DFT results

crystal  space group  method  computed direct gap Eg,dir [eV]
GeSiO4  Cmmm  revPBE  3.207